| formula | symmetry | system | functional | ⁷³Ge NQCC (eQV_zz/h) [MHz] | EFG asymmetry parameter η | Voronoi atomic spin population ρ [electrons] | N_p↑ − N_p↓ in the atom's PAW sphere [electrons] | atomic d spin population ρ_d (PAW sphere) [electrons] |
|---|---|---|---|---|---|---|---|---|
| rutile GeO2 | P42/mnm | Ag on Ge's site, charge -1, spin 1, about D2h symmetry, nucleus: Ge with 6 O at 1.82 to 1.92 Å, 3.46 Å from the atom with the most spin, mean of 4 alike | DFT-HSE06 | 30.4 | 0.48 | 0.002 | 0.001 | 0.001 |